Relaxed structures from a DFT study of one Kr atom in amorphous LaAlO3

They can include metastable forms, forms that only their symmetry keeps from distorting, and reference structures, such as a clean host or a free molecule. Many lattices were held, and may come from another functional. Learned potentials proposed many of the starting structures, and made any amorphous part.

A cell of the film with one added Kr (21 Al, 1 Kr, 21 La and 63 O atoms), relaxed in r2SCAN+rVV10:
106
Lattice="11.3335 0.2882 -0.0086 0.2871 11.6971 -0.0425 -0.0135 -0.0481 11.3917" pbc="T T T"
O 10.881 7.563 -0.006
O 0.838 9.872 0.023
Al 2.595 9.729 0.092
Al 6.835 5.849 0.164
O 6.481 4.121 0.307
O 3.204 8.112 0.432
Al 2.153 3.599 0.527
Al 10.719 9.243 0.462
O 5.617 1.367 0.627
La 11.128 1.04 0.682
O 8.285 6.467 0.933
O 9.406 3.03 0.992
O 1.572 5.204 1.026
O 5.694 6.918 1.05
La 10.315 5.231 1.091
Al 5.45 3 1.244
O 3.261 10.92 1.188
O 0.998 2.595 1.342
O 3.692 3.176 1.29
Al 4.214 7.572 1.774
La 5.766 11.082 2.07
O 9.272 0.5 2.173
O 10.533 9.465 2.266
O 7.687 9.816 2.384
Al 1.876 5.689 2.737
O 5.002 8.867 2.661
Al 9.188 10.623 2.69
La 7.275 7.598 2.784
Al 2.489 10.706 2.777
O 0.883 0.141 2.916
O 6.107 3.127 2.867
O 3.461 6.459 2.879
La 8.615 2.645 3.097
O 0.503 6.704 3.082
La 2.473 1.989 3.159
O 9.449 4.893 3.246
Al 0.38 8.386 3.413
O 1.962 9.158 3.366
O 2.146 4.304 3.832
O 3.805 11.286 3.788
O 6.66 0.581 3.984
Al 5.924 2.146 4.323
O 9.069 10.626 4.495
O 5.933 6.943 4.614
La 4.451 5.028 4.728
O 8.946 7.435 4.657
O 4.274 2.251 4.753
Al 9.65 5.734 4.754
La 4.133 8.89 4.833
O 11.09 9.077 5.076
O 9.653 1.969 5.165
La 11.531 11.836 5.15
O 1.578 1.45 5.319
Al 9.329 9.039 5.324
Al 7.464 11.152 5.27
O 6.959 2.98 5.416
O 11.169 5.688 5.6
O 5.845 10.451 5.683
O 3.172 7.032 5.932
O 8.631 5.002 6.012
La 1.241 3.602 6.07
La 3.636 0.431 6.244
Al 8.29 2.243 6.255
O 7.966 9.425 6.379
O 3.283 4.148 6.528
O 2.4 10.391 6.485
La 7.326 6.783 6.599
O 7.493 0.624 6.662
La 0.862 7.213 6.698
O 5.343 5.617 7.122
Al 4.222 6.964 7.333
O 5.323 8.366 7.36
Al 6.438 9.765 7.382
O 11.006 11.819 7.434
O 9.444 7.058 7.76
O 8.905 2.553 7.886
La 10.064 4.808 7.942
O 0.345 2.413 8.132
O 5.687 11.269 8.14
O 0.899 5.414 8.177
Al 6.734 0.756 8.266
O 3.172 1.721 8.276
Al 10.318 1.559 8.356
La 4.442 3.811 8.364
La 1.364 10.397 8.631
O 0.657 8.259 8.734
O 6.047 2.275 8.79
O 3.425 7.045 8.841
O 7.291 9.253 8.997
Al 1.698 2.095 9.221
O 7.627 0.308 9.69
O 6.765 6.49 9.934
La 8.937 7.499 9.899
O 3.396 9.995 9.946
La 5.184 8.309 10.033
O 10.123 1.458 10.067
O 9.425 4.935 10.137
La 1.461 6.547 10.103
O 1.647 0.656 10.21
O 2.179 3.483 10.17
La 4.226 0.396 10.27
Al 7.724 10.42 10.323
La 8.142 2.681 10.441
Kr 4.102 5.334 10.924
O 9.203 9.749 11.074
O 6.138 10.288 11.163

A cell of the film with one added Kr (21 Al, 1 Kr, 21 La and 63 O atoms), relaxed in r2SCAN+rVV10:
106
Lattice="11.3335 0.2882 -0.0086 0.2871 11.6971 -0.0425 -0.0135 -0.0481 11.3917" pbc="T T T"
O 0.718 9.914 -0.032
O 6.288 4.054 0.062
Al 6.632 5.786 0.071
Al 2.455 9.64 0.066
O 2.982 8.008 0.419
Al 10.634 9.238 0.404
O 4.896 1.393 0.456
La 11.258 1.08 0.588
Al 2.354 3.775 0.558
O 9.522 3.097 0.895
O 8.073 6.438 0.888
O 5.406 6.794 0.887
O 1.562 5.286 1.042
La 10.248 5.341 1.033
Al 5.366 2.942 1.095
O 3.121 10.855 1.119
O 1.268 2.582 1.197
O 3.826 3.662 1.516
Al 4.036 7.521 1.739
La 5.631 11.21 1.97
O 9.344 0.47 2.064
O 10.437 9.438 2.214
O 7.604 9.954 2.183
O 6.398 2.321 2.391
O 4.88 8.888 2.501
La 7.08 7.832 2.648
Al 9.13 10.645 2.618
Al 2.431 10.783 2.728
Al 1.781 5.734 2.781
O 0.886 0.29 2.886
O 3.309 6.596 3.019
La 2.546 2.097 3.126
La 8.941 2.542 3.069
O 0.406 6.749 3.095
O 9.687 4.829 3.209
Kr 6.751 4.92 3.183
Al 0.28 8.432 3.398
O 1.809 9.305 3.414
O 3.767 11.367 3.717
O 2.043 4.36 3.896
O 6.352 0.299 4.099
Al 6.069 2.009 4.096
O 8.933 10.584 4.408
O 8.873 7.468 4.503
O 4.49 2.532 4.57
Al 9.635 5.782 4.664
O 5.8 7.279 4.652
La 4.031 8.9 4.824
La 4.209 5.101 4.88
O 7.361 2.708 5.005
O 11.012 9.107 5.073
O 9.933 1.872 5.186
La 0.439 11.487 5.16
O 1.754 1.52 5.303
Al 9.251 9.041 5.255
Al 7.351 11.002 5.322
O 11.091 5.672 5.613
O 5.702 10.333 5.789
O 8.52 5.11 5.88
La 1.188 3.585 6.131
O 3.051 7.088 6.123
La 3.775 0.585 6.179
Al 8.463 2.013 6.157
O 7.885 9.414 6.345
La 7.245 6.863 6.499
O 2.455 10.565 6.467
O 7.513 0.539 6.645
O 3.222 4.129 6.693
La 0.684 7.208 6.717
O 5.324 5.628 7.016
O 11.072 11.853 7.403
Al 4.174 6.91 7.455
Al 6.317 9.739 7.451
O 5.185 8.352 7.566
O 9.44 7.146 7.681
O 8.992 2.512 7.778
La 9.948 4.835 7.833
O 5.694 11.334 8.101
Al 6.751 0.808 8.247
O 0.391 2.504 8.221
O 0.779 5.396 8.183
Al 10.413 1.587 8.343
O 3.261 1.805 8.291
O 6.19 2.415 8.617
La 4.528 3.985 8.597
La 1.363 10.403 8.59
O 0.906 8.203 8.746
O 7.231 9.249 8.991
O 3.668 6.508 9.072
Al 1.813 2.232 9.232
O 7.532 0.348 9.742
O 6.661 6.421 9.843
La 8.838 7.469 9.848
O 3.285 9.838 9.922
O 10.105 1.411 10.028
O 9.343 4.957 10.045
La 4.087 0.26 10.097
O 1.631 0.718 10.108
La 1.533 6.419 10.113
La 5.123 8.226 10.131
O 2.436 3.635 10.188
Al 7.65 10.422 10.308
La 8.211 2.724 10.372
O 9.118 9.697 11.008
O 6.067 10.274 11.134
O 10.799 7.509 11.312

A cell of the film with one added Kr (21 Al, 1 Kr, 21 La and 63 O atoms), relaxed in r2SCAN+rVV10:
106
Lattice="11.9052 0.3517 0.0342 0.347 11.219 -0.4251 0.0254 -0.4114 11.3609" pbc="T T T"
O 7.004 8.99 -0.069
O 9.185 7.169 0.032
Al 7.471 3.198 0.1
La 6.238 6.333 0.088
O 12.004 8.439 0.073
O 2.911 9.742 0.166
La 2.359 7.323 0.339
O 1.782 1.264 0.409
La 1.063 3.603 0.547
Al 3.472 1.415 0.795
O 3.858 3.167 0.773
O 11.271 5.383 0.798
Al 8.463 8.555 0.822
O 7.705 4.673 0.996
O 9.339 10.04 1.129
La 5.17 9.748 1.388
O 7.224 2.258 1.559
O 4.502 7.472 1.557
O 10.331 1.109 1.787
O 2.423 5.153 1.888
La 9.537 5.98 2.016
O 7.709 7.645 2.186
La 11.634 9.859 2.172
O 3.974 0.739 2.279
Al 3.869 4.219 2.295
O 5.519 4.812 2.367
Al 6.95 3.766 2.577
O 1.975 7.952 2.686
O 0.274 3.035 2.78
Al 11.059 2.063 3.034
O 10.951 7.718 3.027
O 6.384 11.079 3.035
La 8.183 0.57 3.148
Al 3.648 7.61 3.132
Al 4.939 1.443 3.632
O 3.763 3.025 3.611
O 8.064 4.755 3.627
La 0.941 6.015 3.647
O 4.899 8.701 3.783
O 0.053 0.539 3.941
O 10.096 10.412 3.893
O 6.407 2.58 3.953
La 6.318 6.706 4.028
O 9.649 2.452 4.077
O 3.663 6.22 4.18
Kr 2.545 10.203 4.29
La 1.725 2.062 4.572
Al 9.205 4.003 4.766
La 9.805 8.42 4.991
O 10.507 5.119 5.121
O 4.375 0.883 5.22
O 1.436 4.4 5.241
O 7.515 8.264 5.183
La 6.062 10.081 5.382
Al 6.894 2.556 5.659
O 0.414 7.485 5.761
La 3.833 4.672 5.933
O 7.43 0.917 6.037
O 8.171 3.664 6.138
La 10.345 0.766 6.158
Al 11.83 4.511 6.193
O 5.84 6.04 6.32
O 11.825 2.789 6.436
Al 4.36 1.652 6.792
O 2.784 2.356 6.781
O 5.568 2.925 6.75
O 9.71 10.015 6.772
O 0.499 -0.19 7.141
La 1.877 9.149 7.069
O 4.224 9.364 7.125
Al 11.729 7.135 7.279
O 9.955 7.364 7.403
La 8.049 5.736 7.541
O 11.911 5.457 7.64
O 3.155 5.778 7.788
O 4.971 0.523 7.982
Al 9.27 8.906 8.032
O 9.65 1.612 8.248
La 5.009 7.268 8.226
La 1.195 1.675 8.349
O 7.568 8.537 8.278
La 7.313 1.388 8.492
O 0.55 7.729 8.575
Al 4.444 10.63 8.673
O 2.663 10.694 8.893
O 9.374 4.526 8.975
O 6.679 6.046 9.243
Al 9.962 2.943 9.338
Al 2.97 4.969 9.346
O 3.307 3.233 9.406
O 10.056 9.132 9.577
O 5.263 9.384 9.591
O 7.789 10.955 9.636
Al 6.998 9.392 9.714
O 11.612 3.028 9.908
Al 11.737 8.912 9.975
La 11.039 5.873 10.075
O 6.195 2.933 10.285
O 1.512 5.129 10.311
O 4.113 5.99 10.276
O 0.353 10.188 10.265
Al 4.513 2.524 10.425
O 4.312 0.748 10.587
O 8.852 2.27 10.553
Al 2.048 10.495 10.57
La 9.609 0.085 11.088

A cell of the film with one added Kr (21 Al, 1 Kr, 21 La and 63 O atoms), relaxed in r2SCAN+rVV10:
106
Lattice="11.9052 0.3517 0.0342 0.347 11.219 -0.4251 0.0254 -0.4114 11.3609" pbc="T T T"
O 7.034 8.862 -0.126
Al 7.629 3.069 0.046
O 12.07 8.507 0.003
O 2.925 9.591 -0.027
La 6.328 6.276 0.13
O 9.256 7.085 0.051
O 1.995 1.248 0.24
Al 3.694 1.628 0.367
O 3.966 3.406 0.397
La 1.072 3.548 0.644
La 2.32 7.298 0.577
Al 8.441 8.417 0.849
O 7.676 4.561 0.977
O 11.514 5.574 0.97
La 5.102 9.767 1.023
O 9.23 9.918 1.239
O 7.386 2.152 1.536
O 4.542 0.879 1.643
O 2.44 5.126 1.936
O 10.458 0.825 1.979
La 9.52 5.809 1.984
Al 3.871 4.134 2.12
O 7.602 7.396 2.081
O 4.448 7.829 2.228
O 5.495 4.746 2.344
La 11.48 9.659 2.272
Al 6.946 3.665 2.514
Kr 2.551 10.753 2.575
O 0.174 2.964 2.794
O 1.666 7.885 2.859
O 6.15 10.921 3.003
O 10.66 7.588 3.124
La 8.036 0.45 3.249
Al 11.028 1.958 3.159
O 3.587 2.769 3.192
Al 4.845 1.377 3.392
Al 3.287 7.792 3.588
O 7.988 4.666 3.652
La 0.765 5.848 3.692
O 6.307 2.488 3.816
La 6.097 6.565 4.007
O 10.022 10.344 3.989
O 9.559 2.366 4.086
O 11.909 0.947 4.284
O 3.549 6.245 4.408
La 1.735 2.045 4.74
Al 9.146 3.914 4.79
O 3.653 9.011 4.76
O 7.222 8.334 4.921
O 4.139 0.965 5.042
La 9.51 8.4 5.02
O 10.455 4.995 5.209
La 5.7 10.07 5.289
O 1.391 4.347 5.365
Al 6.788 2.544 5.532
O 0.347 7.409 5.652
O 7.341 0.894 5.826
La 10.451 0.683 6.17
O 8.102 3.556 6.155
Al 11.778 4.461 6.326
La 3.722 4.811 6.298
O 5.849 6.051 6.392
O 5.428 2.993 6.51
O 11.797 2.748 6.592
O 0.941 10.852 6.578
Al 4.326 1.659 6.665
La 2.163 8.959 6.724
O 9.352 10.172 6.884
O 2.735 2.244 6.969
Al 11.673 7.206 7.223
O 9.882 7.444 7.336
O 4.455 9.35 7.308
La 8.1 5.55 7.624
O 5.096 0.473 7.702
O 11.849 5.542 7.678
O 3.152 6.327 7.909
Al 9.238 8.934 8.101
La 7.549 1.044 8.236
La 5.242 7.428 8.349
La 1.119 1.393 8.414
O 9.837 1.569 8.379
O 0.553 7.818 8.437
O 7.543 8.56 8.397
Al 4.535 10.741 8.56
O 2.748 10.626 8.779
O 3.946 3.898 8.981
O 9.494 4.496 9.058
O 6.763 5.906 9.316
Al 3.135 5.371 9.417
Al 10.108 2.929 9.453
O 10.119 9.14 9.591
O 7.942 10.998 9.734
Al 7.085 9.496 9.811
O 5.365 9.745 9.782
Al 11.843 8.982 9.873
O 4.255 1.12 10.043
Al 4.763 2.822 10.038
O 11.779 3.128 9.967
O 6.506 2.794 10.094
La 11.202 5.901 10.122
O 0.424 10.282 10.16
O 1.693 5.177 10.37
Al 2.148 10.448 10.449
O 4.205 6.365 10.478
O 9.231 2.296 10.837
La 9.694 0.038 11.244

A cell of the film with one added Kr (21 Al, 1 Kr, 21 La and 63 O atoms), relaxed in r2SCAN+rVV10:
106
Lattice="11.9052 0.3517 0.0342 0.347 11.219 -0.4251 0.0254 -0.4114 11.3609" pbc="T T T"
Al 7.52 3.129 0.005
La 6.22 6.173 0.045
O 9.24 7.173 0.039
O 6.934 8.86 -0.015
O 2.787 9.751 0.114
O 11.966 8.602 0.238
La 2.3 7.332 0.256
La 1.171 3.603 0.485
O 1.699 1.256 0.563
Al 8.429 8.511 0.846
O 3.808 3.138 0.919
O 7.919 4.574 0.903
Al 3.393 1.418 0.953
O 11.564 5.611 1.041
O 9.222 10.018 1.231
La 5.046 9.758 1.296
O 4.481 7.495 1.424
O 7.438 2.155 1.487
O 2.477 5.182 1.732
O 10.515 0.936 1.831
La 9.544 5.967 2.003
O 5.676 4.704 2.149
O 7.745 7.551 2.209
La 11.756 9.801 2.341
O 3.811 0.697 2.442
Al 3.948 4.368 2.428
Al 7.074 3.67 2.476
O 1.958 7.856 2.69
O 0.407 2.975 2.765
Al 11.231 1.967 3.021
Al 3.646 7.458 2.994
O 6.308 11.044 3.031
O 10.9 7.717 3.161
La 8.154 0.503 3.255
La 0.792 5.75 3.276
O 8.132 4.672 3.558
Al 4.927 1.417 3.67
O 3.851 3.049 3.68
O 3.973 5.86 3.712
O 4.737 8.602 3.789
O 6.457 2.534 3.88
O 0.237 0.438 3.966
La 6.38 6.644 3.953
O 10.142 10.456 3.992
O 9.812 2.398 4.055
La 1.87 1.942 4.633
Al 9.313 3.966 4.683
O 10.598 5.134 4.916
O 1.53 4.492 5.108
O 7.403 8.338 5.123
La 9.718 8.512 5.059
O 4.3 0.859 5.272
La 5.817 9.975 5.323
Al 6.98 2.557 5.592
Kr 2.651 7.411 5.64
O 7.526 0.905 5.842
La 3.942 4.582 5.854
O 8.259 3.673 6.05
Al 11.92 4.63 6.04
La 10.523 0.849 6.065
O 11.893 8.481 6.146
O 11.936 2.915 6.322
O 5.82 6.075 6.254
O 5.652 2.896 6.671
O 2.904 2.458 6.838
Al 4.439 1.645 6.86
O 0.726 0.084 6.985
O 9.289 10.242 7.053
O 4.066 9.439 7.32
Al 11.54 7.304 7.367
O 11.839 5.606 7.464
La 7.988 5.663 7.542
O 9.758 7.417 7.472
La 1.643 9.451 7.477
O 3.281 5.526 7.791
O 5.03 0.525 8.068
O 9.845 1.754 8.06
La 4.941 7.245 8.234
Al 9.067 8.916 8.17
La 7.606 0.902 8.27
La 1.211 1.933 8.325
O 7.374 8.477 8.361
O 0.432 7.588 8.788
Al 4.425 10.685 8.776
O 9.352 4.565 9.037
O 6.595 5.954 9.191
Al 9.934 2.959 9.299
O 2.311 -0.199 9.41
Al 3.027 4.872 9.373
O 3.24 3.124 9.598
O 9.952 9.101 9.68
O 5.136 9.376 9.741
Al 6.868 9.322 9.819
O 7.738 10.83 9.751
O 11.544 3.181 9.971
O 12.25 10.545 10.024
La 11.054 5.826 10.095
Al 11.632 8.91 10.082
O 1.503 5.11 10.213
O 8.792 2.1 10.35
O 4.088 5.981 10.269
O 6.12 3.072 10.441
Al 4.521 2.469 10.597
Al 1.959 10.585 10.591
O 4.337 0.699 10.799
La 9.5 0.006 11.268

A cell of the film with one added Kr (21 Al, 1 Kr, 21 La and 63 O atoms), relaxed in r2SCAN+rVV10:
106
Lattice="11.9052 0.3517 0.0342 0.347 11.219 -0.4251 0.0254 -0.4114 11.3609" pbc="T T T"
O 6.921 9.013 -0.191
O 9.169 7.201 -0.056
O 12.024 8.523 -0.018
Al 7.496 3.171 0.126
La 6.233 6.345 0.142
O 2.828 9.72 0.125
O 4.391 0.949 0.209
La 2.325 7.315 0.331
La 1.098 3.627 0.533
O 1.629 1.231 0.591
Al 8.389 8.57 0.717
O 11.354 5.48 0.846
O 7.714 4.679 0.941
La 5.021 9.985 1.079
O 9.232 10.057 1.082
O 3.659 3.149 1.192
Al 3.156 1.442 1.381
O 7.385 2.254 1.611
O 4.485 7.665 1.58
O 10.421 0.968 1.804
O 2.364 5.324 1.893
La 9.5 5.975 1.917
O 7.637 7.616 2.071
La 11.62 9.858 2.066
O 5.558 4.779 2.314
Al 6.944 3.712 2.598
Al 3.822 4.456 2.578
O 0.364 2.911 2.826
O 3.409 0.66 2.898
O 10.889 7.739 2.88
Al 11.213 1.876 3.045
O 6.239 11.149 2.957
La 8.154 0.528 3.132
Al 3.648 7.602 3.139
O 1.992 8.204 3.053
O 8.106 4.657 3.595
La 0.764 6.004 3.603
Al 4.826 1.397 3.819
O 0.316 0.308 3.879
O 3.802 3.113 3.854
O 3.837 5.992 3.88
O 10.12 10.461 3.85
O 6.365 2.536 3.986
La 6.319 6.68 3.969
O 9.794 2.298 4.105
O 4.643 8.713 4.09
La 1.725 2.13 4.679
Al 9.279 3.884 4.697
La 9.795 8.419 4.887
La 2.7 10.1 4.859
O 10.542 5.043 4.995
O 7.507 8.197 5.091
O 1.445 4.464 5.244
O 4.254 0.752 5.422
La 6.277 10.05 5.478
O 11.882 7.613 5.558
Al 6.936 2.512 5.658
La 3.914 4.6 5.938
O 7.407 0.862 6.039
O 8.243 3.591 6.093
La 10.469 0.685 6.163
Al 11.818 4.533 6.164
O 5.845 6.044 6.288
O 11.831 2.807 6.413
Kr 2.524 7.468 6.436
O 0.986 -0.066 6.634
O 9.682 10.019 6.687
O 5.63 2.876 6.771
O 4.296 9.652 6.767
O 2.853 2.459 6.931
Al 4.381 1.655 6.955
Al 11.584 7.169 7.209
O 9.802 7.367 7.378
La 8.083 5.669 7.498
O 11.79 5.482 7.593
O 3.484 5.299 7.994
Al 9.215 8.946 7.974
O 7.473 8.682 8.145
O 4.984 0.643 8.248
O 9.766 1.541 8.26
La 5.009 7.13 8.276
Al 4.325 10.475 8.332
La 1.234 1.6 8.368
La 7.316 1.453 8.547
O 0.404 7.569 8.559
O 9.382 4.491 8.947
O 6.677 6.018 9.215
Al 10.014 2.925 9.313
O 2.447 -0.234 9.403
O 5.152 9.386 9.428
O 10.042 9.225 9.497
Al 3.123 4.702 9.574
Al 6.901 9.468 9.613
O 7.746 11.002 9.632
Al 11.765 8.969 9.831
O 3.254 2.951 9.882
O 11.646 3.04 9.916
La 11.11 5.907 10.013
O 0.382 10.255 10.115
O 1.574 5.098 10.312
O 4.141 5.912 10.442
O 8.837 2.273 10.499
O 6.088 2.74 10.485
Al 2.068 10.573 10.541
Al 4.478 2.222 10.93
La 9.621 0.084 11.067

A cell of the film (21 Al, 21 La and 63 O atoms), relaxed in r2SCAN+rVV10:
105
Lattice="11.9052 0.3517 0.0342 0.347 11.219 -0.4251 0.0254 -0.4114 11.3609" pbc="T T T"
O 12.132 8.498 -0.218
O 6.994 8.956 -0.111
O 9.199 7.194 0.003
Al 7.484 3.167 0.123
La 6.234 6.38 0.148
O 2.857 9.755 0.054
La 2.34 7.335 0.363
O 1.683 1.297 0.506
La 1.082 3.648 0.515
Al 8.442 8.549 0.821
O 11.358 5.521 0.853
O 7.682 4.678 0.958
La 5.02 10.035 0.975
O 3.752 3.239 1.055
O 9.289 10.047 1.111
Al 3.257 1.538 1.201
O 7.276 2.272 1.616
O 4.508 7.786 1.71
O 10.357 1.048 1.79
O 2.351 5.282 1.835
La 9.494 5.943 1.968
O 7.698 7.585 2.157
La 11.661 9.877 2.177
O 5.537 4.86 2.371
Al 3.804 4.47 2.542
Al 6.918 3.762 2.609
O 3.566 0.744 2.678
O 0.343 2.967 2.797
O 1.848 8.069 2.816
Al 11.136 1.985 3.026
O 10.863 7.73 2.95
O 6.251 11.129 2.976
La 8.133 0.55 3.141
Al 3.521 7.712 3.211
La 0.797 5.908 3.548
O 8.074 4.716 3.629
Al 4.847 1.447 3.754
O 3.758 3.129 3.781
O 0.153 0.392 3.874
O 3.683 6.041 3.901
O 10.099 10.428 3.865
O 6.355 2.582 3.998
La 6.224 6.74 3.997
O 9.722 2.39 4.092
O 4.404 8.669 4.367
La 1.776 1.881 4.659
Al 9.242 3.96 4.748
La 9.733 8.419 4.9
O 7.437 8.352 5.043
O 10.547 5.083 5.074
O 1.459 4.379 5.208
O 4.276 0.878 5.355
La 5.968 10.086 5.367
O 0.409 7.416 5.544
Al 6.904 2.557 5.687
La 3.81 4.602 5.901
O 7.434 0.913 6.038
La 10.364 0.757 6.131
O 8.204 3.654 6.134
Al 11.873 4.51 6.183
O 5.821 6.04 6.281
La 2.035 9.103 6.273
O 11.837 2.785 6.443
O 9.73 10.023 6.691
O 0.768 -0.172 6.759
O 5.602 2.894 6.824
Al 4.361 1.662 6.933
O 2.807 2.418 6.921
O 4.212 9.264 7.135
Al 11.792 7.2 7.152
O 10.003 7.384 7.293
O 11.948 5.533 7.592
La 8.085 5.731 7.561
O 3.276 5.537 7.886
Al 9.328 8.911 7.962
O 4.979 0.479 8.083
La 4.971 7.134 8.24
O 0.739 7.972 8.204
O 7.637 8.469 8.24
O 9.729 1.588 8.262
La 1.176 1.609 8.362
La 7.339 1.368 8.515
Al 4.405 10.425 8.493
O 2.779 10.909 8.889
O 9.403 4.534 8.979
O 6.671 6.003 9.255
Al 9.987 2.945 9.35
O 10.204 9.138 9.448
Al 3.049 4.819 9.474
O 5.285 9.374 9.578
O 7.85 10.88 9.584
O 3.288 3.069 9.712
Al 11.939 9.029 9.686
Al 7.039 9.328 9.654
O 11.632 3.057 9.919
La 11.085 5.958 10.068
O 0.415 10.328 10.071
O 1.536 5.148 10.295
O 6.15 2.764 10.379
O 4.13 5.943 10.394
O 8.856 2.245 10.547
Al 2.094 10.618 10.506
Al 4.501 2.356 10.768
La 9.665 0.029 11.072
O 4.388 0.632 11.271

A cell of the film with one added Kr (21 Al, 1 Kr, 21 La and 63 O atoms), relaxed in r2SCAN+rVV10:
106
Lattice="12.098 -0.072 0.1081 -0.0784 11.0213 -0.0475 0.1038 -0.0461 11.2442" pbc="T T T"
O 2.425 10.671 0.103
Kr 9.494 2.867 0.179
La 1.304 6 0.193
La 2.495 2.119 0.418
O 3.43 4.617 0.405
O 0.608 3.712 0.499
O 6.444 8.87 0.462
La 9.523 7.17 0.891
O 7.888 5.421 0.981
O 6.387 2.138 1.136
Al 4.549 5.799 1.103
O 8.632 0.007 1.222
La 0.256 10.122 1.374
La 4.082 9.588 1.499
O 3.487 7.033 1.747
Al 7.358 9.734 1.672
O 3.901 1.104 2.263
O 1.04 1.507 2.283
Al 5.603 1.31 2.448
La 7.438 3.738 2.444
O 11.337 8.028 2.416
O 6.081 10.657 2.443
O 5.419 5.204 2.506
La 11.768 3.223 2.553
O 0.732 5.5 2.64
O 8.088 8.482 2.659
Al 9.261 0.631 2.889
O 2.199 9.751 2.928
O 10.671 10.769 2.923
O 10.116 5.63 2.982
O 9.437 2.359 3.17
Al 11.638 6.568 3.29
La 2.889 5.426 3.688
O 6.236 2.057 3.909
La 6.488 6.967 3.888
O 4.709 8.767 3.898
La 2.313 0.957 4.212
Al 2.99 8.777 4.159
O 8.365 0.007 4.28
La 9.829 9.126 4.436
O 1.991 7.404 4.49
O 2.72 3.284 4.577
O 7.835 4.526 4.585
Al 9.338 5.433 4.563
O 11.63 7.089 5.012
O 8.815 7.01 5.099
La 5.97 10.591 5.088
O 4.691 5.678 5.18
O 10.612 4.505 5.422
Al 0.845 8.386 5.543
La 4.975 3.233 5.568
O 4.279 0.981 5.706
La 8.858 2.468 5.734
O 2.394 9.545 5.652
O 11.779 9.636 5.712
O 0.618 1.367 5.932
O 6.348 7.628 6.082
Al 11.559 5.78 6.198
O 1.125 5.33 6.371
Al 5.132 6.52 6.647
Al 11.653 0.081 6.72
O 9.918 0.549 6.706
O 4.658 9.643 7.043
O 6.853 2.53 7.123
La 1.302 3.13 7.201
O 1.228 7.885 7.232
Al 3.056 8.871 7.186
O 7.303 10.367 7.171
O 3.611 7.089 7.354
O 3.583 3.201 7.508
O 8.757 4.457 7.508
La 8.272 7.107 7.506
O 5.921 5.26 7.622
Al 1.991 6.331 7.551
O 10.904 6.384 7.694
O 9.592 8.965 7.788
Al 8.928 10.583 7.849
Al 7.156 4.035 7.962
Al 6.017 9.639 8.13
La 3.741 0.819 8.237
O 11.8 10.788 8.388
O 2.486 9.769 8.572
O 11.454 2.645 8.721
O 6.419 8.112 8.862
O 2 5.414 9.026
La 11.562 8.411 9.06
La 10.469 4.715 9.193
O 1.728 1.688 9.347
O 5.504 10.792 9.34
La 4.238 4.42 9.363
Al 12.103 1.169 9.509
O 8.865 0.206 9.561
O 6.962 3.933 9.738
O 8.561 6.284 9.785
O 4.517 2.245 10
La 6.747 1.477 10.209
Al 2.55 9.273 10.214
Al 5.713 7.973 10.434
O 4.038 8.411 10.546
Al 7.318 5.431 10.637
O 1.15 8.354 10.716
O 11.291 6.2 10.761
O 5.7 6.203 10.895
Al 9.738 10.742 10.927
O 11.386 0.577 11.037
O 10.246 9.086 10.998

A cell of the film with one added Kr (21 Al, 1 Kr, 21 La and 63 O atoms), relaxed in r2SCAN+rVV10:
106
Lattice="12.098 -0.072 0.1081 -0.0784 11.0213 -0.0475 0.1038 -0.0461 11.2442" pbc="T T T"
O 2.675 10.612 0.05
O 8.655 4.771 0.214
La 1.303 6.077 0.178
La 2.821 1.984 0.487
O 3.385 4.561 0.519
O 6.414 9.006 0.471
La 9.495 7.281 0.884
Al 4.605 5.754 1.071
O 8.594 0.018 1.161
O 6.379 2.159 1.199
La 0.338 10.057 1.334
La 4.204 9.479 1.489
La 11.518 2.924 1.715
Al 7.372 9.76 1.682
O 3.567 6.945 1.852
O 1.11 1.551 2.059
La 7.623 3.849 2.186
O 5.739 5.26 2.307
O 4.014 1.107 2.419
O 0.588 5.354 2.503
O 11.369 8.001 2.496
O 6.143 10.649 2.547
Al 5.731 1.325 2.576
O 8.127 8.496 2.624
Al 9.301 0.589 2.739
O 9.383 2.329 2.844
O 10.746 10.806 2.82
O 2.191 9.747 2.875
O 9.968 5.668 3.052
Al 11.579 6.461 3.308
La 2.727 5.316 3.618
La 6.434 6.948 3.882
O 4.643 8.736 3.882
O 6.463 2.054 4.008
Al 2.91 8.684 4.071
O 8.483 0.047 4.218
La 2.366 0.934 4.24
O 7.692 4.631 4.419
O 1.837 7.34 4.356
La 9.894 9.123 4.401
O 2.847 3.228 4.572
Al 9.169 5.54 4.636
Kr 11.803 2.738 4.736
O 4.608 5.664 5.054
O 11.523 6.999 5.07
O 8.697 7.153 5.139
La 5.907 10.443 5.092
La 8.657 2.199 5.376
Al 0.788 8.306 5.525
O 4.345 0.947 5.637
La 5.016 3.253 5.562
O 2.376 9.418 5.595
O 10.12 4.683 5.827
O 11.778 9.608 5.785
O 6.244 7.624 6.058
O 1.088 1.061 6.407
O 0.953 5.276 6.399
Al 11.359 5.794 6.392
Al 5.052 6.472 6.562
O 10.027 0.547 6.691
Al 11.761 0.013 6.904
O 7.157 2.7 7.025
O 4.611 9.662 7.015
Al 3.042 8.812 7.14
O 1.162 7.838 7.21
O 7.335 10.348 7.152
O 3.532 7.035 7.252
La 1.348 3.147 7.368
O 3.646 3.14 7.529
O 5.792 5.163 7.492
Al 1.913 6.289 7.514
La 8.231 7.292 7.577
Al 8.973 10.641 7.848
O 10.856 6.372 7.947
O 9.64 9.023 7.897
Al 7.097 4.102 8.018
Al 5.971 9.683 8.11
La 3.618 0.773 8.233
O 11.451 2.671 8.645
O 8.381 5.119 8.606
O 2.501 9.631 8.587
O 11.715 10.819 8.624
O 6.308 8.129 8.741
O 1.991 5.396 8.998
La 11.628 8.394 9.136
O 5.478 10.884 9.249
La 4.243 4.398 9.41
O 1.696 1.72 9.523
O 8.854 0.261 9.554
Al 12.056 1.298 9.601
La 10.604 4.623 9.6
O 6.659 3.797 9.716
O 4.479 2.179 10.014
Al 2.783 9.145 10.217
La 6.754 1.469 10.256
Al 7.515 5.344 10.331
O 7.952 7.078 10.384
Al 6.1 7.794 10.448
O 4.253 8.251 10.576
O 11.285 6.522 10.746
O 1.329 8.343 10.804
O 5.763 6.006 10.877
Al 9.758 10.874 10.917
O 0.219 4.014 11.113
O 10.482 9.3 11.123
O 11.174 1.03 11.154
